Computed values

- the reaction SiHBr3* → SiBr3* + H* on Si-terminated ZrSi2(021) (axes c < a < b): RPBE//rev-vdW-DF2 (remark: not checked against measurements) ΔE_rxn (species adsorbed separately) -1.00 eV
- the aqueous cleavage of the Si-As bond of SiH2(OH)-AsH2 (a cluster model of arsenic-doped silicon) by NH2O⁻, 3 further explicit waters, etchant at 1 mol/L, associative path: r2SCAN-D4/SMD//B3LYP-D4 (remark: this method missed its lab check; the change with temperature is unreliable) log10 of the reaction rate per bond in 1/s from the Eyring equation at 80 °C with 1 M etchant 7.6
- V_O near the a-La₂O₃/a-SiO₂ interface, at a depth of 4.6 Å in amorphous SiO₂ from interface 2, 2-fold coordinated by Si: HSE06 hybrid DFT (remark: one site in one model; the defect moves or rebonds away from this site) net spin magnetic moment in charge state +2 0.00 μB, nearest Si–Si spacing across the vacancy for q = +2 3.17 angstrom
- amorphous Ga-Zn oxide (Ga:Zn = 5:1), O atom (neighbours Ga at 1.82 Å (which has 4 O), Zn at 1.95 Å (4 O), Zn at 2.01 Å (4 O)), defect-free, quenched sample 1, 1 eV broadening, energy scale calibrated to ZnO's measured peak: r2SCAN with half a core hole (remark: such values missed their lab check; a learned potential made the glass) O K-edge onset energy (σ = 0.25 Mb) 531.78 eV, spectral centroid E_c of the oxygen K-edge absorption in the range 528 to 548 eV 539.03 eV, O K-edge XAS peak position (1st of 4 peaks) 533.9 eV, O K-edge XAS peak position (peak 2 of 4) 536.1 eV, O K-edge XAS peak energy E_peak (3rd of 4) 539.3 eV, energy of the 4th of 4 peaks in the oxygen K-edge X-ray absorption spectrum 545.1 eV
- Σ3 (111)[11̄0] symmetric tilt grain-boundary diffusion of the substitutional S–vacancy pair, vacancy on Ru sites, in CsCl-type RuAl: RPBE (remark: not checked against measurements) migration activation energy E_a,m parallel to [11̄0] 2.20 eV, migration activation energy E_a,m parallel to [112̄] 2.20 eV
- 4H-silicon carbide [P6₃mc, no. 186], defect pair of interstitial C and a Si-on-C antisite defect, 4H polytype, charge +1, spin 1/2, on the quasi-cubic site of C, about Cs symmetry, nucleus: Si with 3 C at 1.85 to 1.87 Å and 1 Si at 2.18 Å, 2.93 Å from the atom with the most spin, mean of 2 alike: DD-PBE0 on HSE06 geometries (remark: this charge is never the stable one) atomic spin population (Voronoi partitioning) 0.042 electrons
- thermal ALD of W on W(110) from W((CH3)3CN)2(N(CH3)2)2, then AlH3(N(CH3)3), doses: 10 Pa for 2 s then 100 Pa for 10 s, with 5 s purges: a mean-field microkinetic model on RPBE//rev-vdW-DF2 (worse than guessing on published processes) (remark: this model missed its lab check; the model has no sink for the precursor's carbon, so any that stays limits growth; no growth of W, with solid AlN favoured; that may be false, as this functional puts deposition too far uphill; the co-reactant alone keeps depositing its own metal) net W atom uptake per ALD cycle at 100 °C 0.00 atoms/nm²
- nitrided SiO₂ on Si₀.₇₅Ge₀.₂₅(110) strained in-plane to match Si, N atom (bonded to 3 Si at 1.72 to 1.75 Å; 0.0 Å from the defect's centre; 0.2 Å into the Si0.75Ge0.25 from the interface) at an N dangling bond (backed by two Si) (charge 0; spin moment 1 μB; 0.2 Å into the Si0.75Ge0.25 from the interface) in a stack: r2SCAN ΔSCF on HSE06 geometries (remark: atoms' shifts narrowly missed their lab check; one small model of the interface; the mean of any spin-split line; the defect has rebonded away from its first site) nitrogen 1s core-electron binding energy (ref. Si₀.₇₅Ge₀.₂₅ VBM, single-line experimental calibration) 397.34 eV
- tetragonal strontium titanate, Au at the Ti position, charge 0, spin 1/2, about C1 symmetry, nucleus: Ti with 6 O at 1.83 to 2.02 Å, 3.95 Å from the atom with the most spin: HSE06 hybrid DFT (remark: this charge is never the stable one; some of the distortion may be the host's own) atomic spin population (Voronoi partitioning) 0.029 electrons, s-orbital spin population in the atom's PAW sphere 0.004 electrons, p-orbital spin population in the atom's PAW sphere 0.007 electrons, integrated d spin density inside the atomic PAW sphere 0.029 electrons
- short-circuited metal-insulator-metal stack (metal: Pt(111), insulator: wurtzite Al₀.₆₇Sc₀.₃₃N(0001)), 8 cation planes thick, ordered alloy with zigzag chains of the rarer cation, fcc Pt strained to fit the film, single domain, with 1/3 F added for each outermost cation at its top interface, polarized away from the top interface: RPBE on r2SCAN+rVV10 geometries (remark: not checked against measurements; an interface reacted) out-of-plane internal field E_int in the film (positive if parallel to the polarization) 0.6 MV/cm
- P6_3mc InN with a substitutional Ge_In concentration of 4.5×10²⁰ cm⁻³ (1.39% of In sites), periodically doped with neutral impurities, r2SCAN cell parameters from before doping, excluding SOC: TASK on r2SCAN geometries (remark: not checked against measurements) E_F − E_CBM 1.177 eV
- interstitial In in amorphous Zn₂SiO₄, E_F halfway between the valence and conduction band edges: DD-PBE0 on r2SCAN geometries (remark: not checked against measurements; a learned potential made the glass) thermodynamically stable charge state 3 e
- SiH₃CH₃* → CH₃* + SiH₃* on silicon-terminated C54-TiSi₂(111) with 8.8 preadsorbed Si atoms/nm², in-plane cell area 1.36 nm²: optB88-vdW//rev-vdW-DF2 (remark: not checked against measurements) ΔE_rxn (species adsorbed separately) -0.51 eV
- Rh(CH₂CHCH₂)₂* + O* → Rh(CH₂CHCH₂)(CH₂CHCH)* + OH* step on the (100) surface of Rh: optB88-vdW//rev-vdW-DF2 (remark: the same calculation in rev-vdW-DF2 missed its lab check) activation energy relative to the separately adsorbed reactants 0.93 eV
- beta-Si3N4 [P63/m], P on Si's site next to P on Si's site, net spin 1 μB at charge -1 and 0 μB at charge -2: r2SCAN meta-GGA (remark: it has rearranged away from the named sites; one charge is never the lowest (negative U); such values missed their lab check) emission FWHM at 0 K for hole capture in charge state -2 0.63 eV
- polar orthorhombic (Pca21) HfO2 with Y on 6.25% of the cation sites and compensating vacancies on 1.56% of the O sites, clamped to the polar phase's (111) plane at +2% biaxial strain, in its own lowest orientation, one quasi-random Hf30Y2O63 cell: r2SCAN+rVV10 (remark: not checked against measurements) theoretical band-gap energy (counting any defect levels) 3.91 eV